When TaMo3 [Pm-3n] is calculated with AM05, the average volume per atom is 16.1 Å³/atom.
We ran rSCAN on Ca2TaO4 [Cmce] (remark: doubtful: it includes the strain energy of another functional's geometry) and found that its formation energy per atom is -3.08 eV atom⁻¹.
When tantalum mononitride [P63mc] is calculated with LAK (remark: doubtful), the mean Fermi velocity ⟨v_F⟩ is 2.600 10⁵ m/s.
When MnNbSn2 [P21] is calculated with AM05, the DOS near E_F (about ±0.2 eV) is 0.707 states/eV per atom, the spin polarization near E_F is -3.71 % and the largest on-site spin moment is 3.056 Bohr magnetons.
We ran PET-OMat-S (machine-learned potential) on Bi2FeAlO6 [P4/mmm] and found that its average volume per atom is 11.1 Å³/atom.
When Ni [Fm-3m] is calculated with PBEsol, the bulk modulus K is 227 GPa. Experiment gives Ni (Fm-3m) a bulk modulus of 186 GPa (300 K).
We ran PBEsol on a nanosheet of ordered InSe0.5S0.5 (+1.2% in-plane biaxial strain) (remark: doubtful) and found that its electron affinity (EA) is 4.67 eV.
When ordered W0.5Mo0.5O2 [P-421m] is calculated with HSEsol, the theoretical VBM–CBM gap is 0.00 eV.